Computed values

[harmonic transition-state theory on RPBE//rev-vdW-DF2] the reaction CH3C(CH3)N* + O* → CH3C(CH2)N* + OH* on Mo(321): lg(k_f/s⁻¹) at 200 °C, site-normalised, unit coverages = -0.6, lg(k_f/s⁻¹) at 300 °C, site-normalised, unit coverages = 1.7, lg(k_f/s⁻¹) at 400 °C, site-normalised, unit coverages = 3.3, log10 of the reverse reaction rate per site in s⁻¹ at unit coverages and 300 °C = 2.9
[harmonic transition-state theory on rev-vdW-DF2] the reaction Rh(cod)(Cp)* → Rh(cyclo[CH2CH2CHCHCH2CHCHCH])(Cp)* + H* on Rh(111) precovered with 7.6 O per nm², 1.57 nm² cell, cod: 1,5-cyclooctadiene (remark: this method missed its lab check on clean surfaces' barriers; the layer rearranges into a higher form than its reference, and a lower one may exist; the search may have missed a lower arrangement of the layer; may be too fast, as any rise to the separated fragments isn't counted): 200 °C forward rate constant, log10(k/s⁻¹) = 6.9, 300 °C forward rate constant, log10(k/s⁻¹) = 8.1, 400 °C forward rate constant, log10(k/s⁻¹) = 8.9